Computed values

formula & space group & system & method & remark & result \\
\hline
PdPtSi & P4/nmm & - & r2SCAN & - & DOS near E$_F$ (about ±0.2 eV) 0.272 states/eV per atom \\
Ti3Ni2Si3Ge & Cm & - & HSE06 & - & DOS near E$_F$ (about ±0.2 eV) 0.280 states/eV per atom \\
Hf$_3$Ti$_2$C$_2$N$_3$ & R3m & - & PBEsol & - & DOS near E$_F$ (about ±0.2 eV) 0.264 states/eV per atom \\
TaIrCu$_4$ & F-43m & - & WC & - & DOS near E$_F$ (about ±0.2 eV) 0.248 states/eV per atom \\
YNiCu & Pmma & +1% biaxial strain in the (100) plane & HSE06 & - & DOS near E$_F$ (about ±0.2 eV) 0.451 states/eV per atom; E$_{strain}$ 1.096 meV atom⁻¹; average in-plane stress (tensile positive) 1.012 GPa \\
NbAg$_2$ & Immm & - & MS-PBEl & - & DOS near E$_F$ (about ±0.2 eV) 0.439 states/eV per atom; Fermi velocity averaged over the Fermi surface 4.207 10⁵ m/s \\
In2Au2Sn3 & I4/mmm & - & LDA & - & DOS near E$_F$ (about ±0.2 eV) 0.416 states/eV per atom \\
Mn$_4$Pt$_2$CuAu & C222 & - & HSE06 & - & DOS near E$_F$ (about ±0.2 eV) 0.304 states/eV per atom; spin polarisation near the Fermi level 1.01 %; largest on-site spin moment 4.452 μ_B \\
Na$_2$TiN$_2$ & P-3m1 & - & r2SCAN+SOC & - & DOS near E$_F$ (about ±0.2 eV) 0.244 states/eV per atom \\
Sr$_2$Mo$_2$CP$_2$ & C2/m & on the lattice of Sr2Mn2CP2 & optB88-vdW & - & DOS near E$_F$ (about ±0.2 eV) 0.598 states/eV per atom \\
BaZrPI & R3m & - & sX-LDA & doubtful: the average over energy may be far from the value at the Fermi level itself, and can even change the other way & DOS near E$_F$ (about ±0.2 eV) 0.329 states/eV per atom \\
CoFe$_3$Ni$_4$ & P4/mmm & - & AM05 & - & DOS near E$_F$ (about ±0.2 eV) 0.770 states/eV per atom; spin polarisation near the Fermi level -45.57 %; largest on-site spin moment 2.479 μ_B \\
RhCuSn$_3$ & I4mm & on the lattice of RhCuAl3 & BEEF-vdW & - & DOS near E$_F$ (about ±0.2 eV) 0.471 states/eV per atom \\
Y$_2$BiO$_2$ & I4/mmm & at 2.5 GPa & HLE17 & - & DOS near E$_F$ (about ±0.2 eV) 0.130 states/eV per atom \\
Hf$_3$S & P6$_3$22 & - & WC & - & DOS near E$_F$ (about ±0.2 eV) 0.537 states/eV per atom \\
famatinite Cu$_3$SbS$_4$ & I-42m & +0.8% uniaxial strain along [110] & LDA & - & DOS near E$_F$ (about ±0.2 eV) 0.181 states/eV per atom \\
MgHfCu$_4$ & F-43m & - & MS0 & - & DOS near E$_F$ (about ±0.2 eV) 0.332 states/eV per atom \\
AgRu & P4/mmm & - & AM05 & - & DOS near E$_F$ (about ±0.2 eV) 1.396 states/eV per atom; Fermi velocity averaged over the Fermi surface 3.703 10⁵ m/s; largest on-site spin moment 0.000 μ_B \\
Zr4TaN4 & I4/m & +1% biaxial strain in the (001) plane & PBEsol & - & DOS near E$_F$ (about ±0.2 eV) 0.333 states/eV per atom; E$_{strain}$ 4.532 meV atom⁻¹; average in-plane stress (tensile positive) 5.751 GPa \\
NiPt2Cu5 & Pmmm & - & r2SCAN-L & - & DOS near E$_F$ (about ±0.2 eV) 0.686 states/eV per atom \\
Au$_2$CuIn & P4/mmm & - & HSE06 & - & DOS near E$_F$ (about ±0.2 eV) 0.231 states/eV per atom; Fermi velocity averaged over the Fermi surface 14.24 10⁵ m/s \\
Ta2Si & I4/mcm & -0.8% uniaxial strain along [100] & HISS & - & DOS near E$_F$ (about ±0.2 eV) 0.343 states/eV per atom; E$_{strain}$ 0.927 meV atom⁻¹; uniaxial stress σ (positive in tension) -2.115 GPa \\
MgAu$_5$P & P4/mmm & - & optB86b-vdW & - & DOS near E$_F$ (about ±0.2 eV) 0.338 states/eV per atom \\
Ni$_2$Cu$_2$Al$_3$ & I4mm & +2.4% biaxial strain in the (001) plane, other dimensions held & r2SCAN+rVV10 & - & DOS near E$_F$ (about ±0.2 eV) 0.337 states/eV per atom; E$_{strain}$ 13.61 meV atom⁻¹; average in-plane stress (tensile positive) 7.249 GPa \\